First-principles data

crystal & symmetry & system & method & remark & result \\
\hline
amorphous In-Ga-Zn oxide (In:Ga:Zn = 2:1:2) & - & random atom, defect-free & HSE06 ΔSCF on r2SCAN geometries & not checked against measurements; a learned potential made the glass & average O 1s binding energy of the 4 sites bonded to 2 Ga and 1 Zn minus the average for O in the defect-free film 0.18 eV; average O 1s binding energy of the 3 sites bonded to 1 Ga and 3 Zn minus the average for O in the defect-free film 0.19 eV; average O 1s binding energy of the 5 sites bonded to 2 In and 2 Zn minus the average for O in the defect-free film 0.00 eV; average O 1s binding energy of the 4 sites bonded to 3 In and 1 Zn minus the average for O in the defect-free film -0.12 eV; O 1s XPS binding-energy shift from the element's average in the defect-free film (mean over the 4 sites with a bonding environment of 1 In, 1 Ga and 1 Zn) -0.14 eV; average Zn 2p binding energy shift of 8 sites with respect to the Zn average in the defect-free film 0.02 eV \\
gaseous pyridazine & - & - & B2GP-PLYP-D3(BJ)//ωB97X-D3(BJ) & more diffuse functions might bind the anion more; the ion is at best metastable; a dipole-bound anion wouldn't show in this basis & adiabatic electron affinity EA_ad -0.13 eV \\
Cu on the Si site at the Σ11 (113)[11̄0] symmetric tilt grain boundary in fluorite CoSi₂ & - & one segregated atom for every 0.94 nm² of boundary & DFT (r2SCAN) & not checked against measurements & minimum segregation energy over all sites, relative to a substitutional site in bulk CoSi₂ (negative if bound) -1.27 eV \\
ZnInGaO4 & R3m & Au on In's site, ordered model, charge +2, no free-carrier scattering, 1e20 defects/cm³, averaged over directions & PBEsol (partly with r2SCAN force constants) + T-matrix and Boltzmann transport & the same calculation in r2SCAN missed its lab check on dopants that give free carriers; the change in the bonds probably reaches beyond the atoms calculated; the real, disordered material conducts heat much less well & κ_L (300 K, defect mass perturbation only) 20.9 W/m-K \\
cleavage of the TiF₄–CO bond in gas-phase TiF₄(CO) & - & - & r2SCAN-D4//ωB97X-D3(BJ) & not checked against measurements & D_0 0.14 eV \\
the reaction RuO4* → RuO3* + O* on Al-terminated RuAl(100) precovered with 22.3 Ru per nm² & - & 1.07 nm² cell & harmonic transition-state theory on rev-vdW-DF2 & this method missed its lab check on clean surfaces' barriers; the program warned about an electronic state; it may split as it lands; the surface itself rearranges; the layer rearranges into a lower form than its reference; the layer is metastable; may be too fast, as any rise to the separated fragments isn't counted & base-10 logarithm of the forward reaction rate constant in s⁻¹ at 200 °C 4.6; base-10 logarithm of the forward reaction rate constant in s⁻¹ at 300 °C 6.2; base-10 logarithm of the forward reaction rate constant in s⁻¹ at 400 °C 7.3 \\
beta-Ga₂O₃ & - & Al_Ga-Hᵢ pair, +1 charge state, 6-fold coordinated Ga site, Cs symmetry & PBEsol at r2SCAN's lattice & - & length of the defect's H-O bond 0.990 Å; H···O distance from the defect H atom to the nearest acceptor it points toward 2.17 Å; average distance between the defect Al atom and 3 neighboring O atoms 1.893 Å \\
wurtzite AlN & P63mc & interstitial As, charge -1, no free-carrier scattering, 1e20 defects/cm³, 300 K, relaxation-time approximation & PBEsol (partly with r2SCAN force constants) + T-matrix and Boltzmann transport & the same calculation in r2SCAN missed its lab check on dopants that give free carriers; the defect's scattering is probably a little low; rough, as an atom is too loosely held to be harmonic & vibrational frequency below which modes carry 50% of the phonon heat flux 6.9 THz; phonon mean free path at 50% cumulative thermal conductivity 28 nm \\
N-for-O substitution in amorphous In-Ga oxide with 3 In to every 1 Ga & - & original O-site coordination: 1 Ga + 3 In at 1.91, 2.20, 2.21 and 2.33 Å, respectively & hybrid DFT (HSE06) & a learned potential made the glass; not checked against measurements, and a related check on crystals missed; one site in one model & ΔE for filling V_O with ½N₂ (q = 0 → -1, E_F = E_CBM, negative if favorable) -0.16 eV; ΔE for filling V_O with ½N₂ (q = +2 → -1, E_F = E_CBM, negative if favorable) 0.79 eV \\
vacancy-compensated Zr-doped zinc-blende Al₀.₇₅Sc₀.₂₅N (Zr on 12.5% and vacancies on 4.17% of cation sites) & - & fully relaxed Al₂₈Sc₁₂Zr₆N₄₈ supercell, one special quasi-random structure & HSE06 on r2SCAN+rVV10 geometries & not checked against measurements & valence band offset relative to the wurtzite phase (anion-aligned) 0.44 eV; LUMO level relative to the wurtzite phase's LUMO, aligned at the anions -0.54 eV \\
complexation of aqueous [Hf(OH)₄(H₂O)₂] by H₃PO₄ to form [Hf(HPO₄)(OH)₂(H₂O)₃] with loss of H₂O & - & ligand, in any protonation state: phosphate & DLPNO-CCSD(T)/CBS//B3LYP-D4 plus ωB97M-V/SMD solvation with no outer waters & not checked against measurements, and ωB97M-V/SMD's mean absolute error on binding constants is 8.1 log units & log K at 25 °C 11.4 \\
H₂S adsorbed on α-cristobalite SiO₂(101) with a mixed termination of 2.4 trimethylsiloxy and 2.4 OH nm⁻² & - & coverage 0.61 × 10¹⁴ cm⁻², molecular state & RPA+rSE@PBEsol//r2SCAN+rVV10 & not checked against measurements; one of several forms of this termination & E_ads (negative for stable adsorption) -0.44 eV \\
polar o-ZrO₂ with 6.25% of the cations replaced by Ti & - & (001) thin film, in-plane biaxial strain -1%, one Zr₃₀Ti₂O₆₄ quasirandom supercell, homogeneous ferroelectric switching along the polar/spacer layer-exchange path & HSE06 on r2SCAN+rVV10 geometries & not checked against measurements & ferroelectric switching energy barrier 38.5 meV per formula unit \\
monoclinic HfZrO₄ (hafnium zirconium oxide) & #4 & N_O defect, chemically ordered alloy, host site 2a with 2 Zr/1 Hf/1 O coordination, d_avg = 2.21 Å & r2SCAN with HSE06 band edges & this method missed its lab check on levels & 0–0 transition energy for electron capture starting from charge state 0 3.52 eV; lattice reorganization energy λ (e⁻ capture, initial q = 0) 1.05 eV; mean phonon energy of the q → q − 1 electron-capture transition with q = 0 54 meV; S (Huang–Rhys, lower bound) for e⁻ capture at q = 0 19.5; classical barrier for electron capture by multiphonon emission at a center of charge 0 1.44 eV; emission bandwidth at 300 K for electron capture by a center of charge 0 0.64 eV \\
atomic H adsorbed on hydroxylated monoclinic ZrO2(001), with 7.5 bridging OH per nm² & - & coverage 0.93 per nm² & rev-vdW-DF2//r2SCAN+rVV10 & not checked against measurements & E_ads (negative for stable adsorption) -1.02 eV; adsorption energy relative to ½ H₂ 1.41 eV \\
gallium zinc oxide (amorphous, 1 Ga per 2 Zn) & - & O atom (bonded to 3 Zn; to 4 Zn without the defect; 3.53 Å from the defect) at interstitial H (charge +1; as a hydroxyl; nearest metals Zn at 2.5 Å, Zn at 2.5 Å, Zn at 2.5 Å, Zn at 2.9 Å and Ga at 2.9 Å) & DFT (r2SCAN) & not checked against measurements; a learned potential made the glass; without the cell's charged background, about 0.2 eV higher per unit of positive charge; with the core hole its sign may differ & O 1s binding energy shift in the initial-state approximation, relative to the O mean in the pristine film -0.26 eV; ΔE_B(O 1s, initial state) with respect to the same site in the defect-free cell 0.09 eV \\
free-standing (011) slab of polar orthorhombic (Pca21) HfO₂ with 8 cation layers & - & P along c, adsorption of 1 OH⁻ on the P+ surface and 1 H⁺ on the P− surface per 37 Å² & r2SCAN on r2SCAN+rVV10 geometries & not checked against measurements; sensitive to the arrangement of H & E_vac(P+ face) − E_vac(P− face) 1.33 eV \\
clean (0001) surface of ruthenium & - & reaction [C5H7O2]* + HfCp2Cl2 → Cl* + [C5H7O2]Hf(C5H5)2Cl* (HfCp2Cl2 = dichlorobis(cyclopentadienyl)hafnium) at a full inhibitor layer of acetylacetone (enol) (bound by Hacac → C5H7O2* + ½ H2; 2.5 per nm²), 10 Pa gas pressure, 1.57 nm² cell & transition-state theory on rev-vdW-DF2//r2SCAN+rVV10 & not checked against measurements; an unconfirmed saddle; the product can fall back, so it assumes a further step that takes 1 s; with estimated vibrations & log10(r_net / s⁻¹) per site at 150 °C, competing reactions neglected -4.3; log10(r_net / s⁻¹) per site at 250 °C, competing reactions neglected -4.1; log10(r_net / s⁻¹) per site at 350 °C, competing reactions neglected -5.4 \\
gas-phase reaction Mo(OMe)6 → Mo(OMe)5 + OMe & - & - & ωB97M-V//PBE0-D3(BJ) & not checked against measurements; unsure, as CCSD(T) disagrees & reaction enthalpy for bond cleavage at 298 K 206.2 kJ mol⁻¹; ΔG (298 K, 1 bar) 145 kJ mol⁻¹; ΔG (500 K, 1 bar) 104 kJ mol⁻¹; ΔG (700 K, 1 bar) 64 kJ mol⁻¹ \\
gaseous SiH(NMe3) & - & name: hydrido(trimethylamine)silicon & ωB97M-V//ωB97X-D3(BJ) & not checked against measurements & adiabatic IE 5.78 eV \\
gaseous WO2(OH)(OtBu) & - & name: (tert-butoxo)(hydroxo)dioxotungsten & ωB97X-D3(BJ) & - & E_ZPE 3.988 eV \\
electron-attachment-induced cleavage of vapor-phase CHI into neutral CH and the atomic iodine anion & - & - & CCSD(T)//ωB97X-D3(BJ) & not checked against measurements; a ground state's spin is unsure; spin-contaminated & thermodynamic energy threshold E_thr at 0 K -0.31 eV \\
amorphous MoO3 with 4.1 OH per nm² (a model of molybdenum's native oxide) & - & reaction MoO2(acac)2 → MoO2(acac)* + acac* (with further changes of bonds; MoO2(acac)2 = bis(acetylacetonato)dioxomolybdenum), 1.46 nm² cell & rev-vdW-DF2//r2SCAN+rVV10 & not checked against measurements; one patch of a glass that a learned potential made & reaction energy before product desorption, relative to the separated reactants -1.18 eV \\
hydrolytic cleavage of the Ge–O bond in a GeF₃-OSiH₃ cluster representing the oxide of SiGe in water & - & associative reaction in pure water with 3 more waters included explicitly & r2SCAN-D4/SMD//B3LYP-D4 & this method missed its lab check & activation free energy at 25 °C (largest rise from the reactants or any earlier minimum) 48.2 kJ mol⁻¹; common logarithm of the transition-state theory (TST) rate per bond per second in pure water at 25 °C 4.4 \\
OH-covered Cu₂O(100) (5.6 bridging OH per nm²), a model for native Cu oxide & - & tetrakis(dimethylamido)hafnium adsorbed on a full inhibitor layer of ethanol (bound by EtOH + OH* → C2H5O* + H2O; 5.6 per nm²), 10 Pa gas pressure, 1.43 nm² cell & transition-state theory on r2SCAN+rVV10 & not checked against measurements; with estimated vibrations & log10 of the equilibrium fractional coverage by the intact molecule at 250 °C, ignoring reactions -10.4 \\
vacancy-compensated Ca-doped Pca2₁ Hf₀.₅Zr₀.₅O₂, Ca on 3.12% of cation sites and vacancies on 1.56% of O sites & - & biaxially strained (+2%) (111) film, single Zr₁₆Hf₁₅CaO₆₃ SQS, coherent polarization reversal, O-crossing path through Pbcm (cation planes traversed) & r2SCAN+rVV10 & not checked against measurements & ferroelectric switching energy barrier 157.5 meV per formula unit; energy of the switched state referenced to the as-built state, dopants staying on the same sites -0.7 meV per formula unit; switched charge density along c divided by two (P_s) 69.5 μC cm⁻²; spontaneous polarization in the film thickness direction 39.5 μC cm⁻² \\
dissociative ionization of gaseous GaH₂Cl into GaHCl + H⁺ + 2 e⁻ by electron impact & - & - & PBE0-D3(BJ)//ωB97X-D3(BJ) & not checked against measurements & thermodynamic energy threshold E_thr at 0 K 16.81 eV \\
rearranged form of fluorinated rutile TiO2(110), with terminal F and bridging F, after adsorbing 0.9 HF per nm² & - & reaction HF(g) → HF(surface, split or whole), 1.15 nm² cell & rev-vdW-DF2//r2SCAN+rVV10 & not checked against measurements; sensitive to the slab's thickness & ΔE_r averaged over coverage from 0 to this value -0.83 eV \\
electron-induced fragmentation of a free AlH(NiPr₂) molecule into AlH + NiPr₂⁺ + 2e⁻ with the ion in a rearranged structure & - & - & ωB97M-V//ωB97X-D3(BJ) & not checked against measurements & thermodynamic energy threshold E_thr at 0 K 7.34 eV \\
tetragonal Al₃Zr intermetallic & #139 & disorder due to antisite defects, D0_23 structure, long-range order parameter S = 0.00 (1 = ordered, 0 = random) & DFT (PBEsol) & the lattice partly rebuilt itself on relaxing; a cell changed shape, which a film might not allow & typical nearest-neighbor distance d(Zr–Zr) 3.05 Å; typical nearest-neighbor distance from Zr to Al 2.82 Å; typical nearest-neighbor distance d(Al–Al) 2.71 Å \\
O-loss channel forming SeOF₂⁻ in DEA to gaseous SeO₂F₂ & - & - & B2GP-PLYP-D3(BJ)//ωB97X-D3(BJ) & not checked against measurements & thermodynamic energy threshold E_thr at 0 K 0.05 eV \\
the gas-phase dissociation IrF(CO)⁺ → IrF⁺ + CO & - & - & ωB97M-V//ωB97X-D3(BJ) & not checked against measurements & 0 K dissociation energy 2.28 eV \\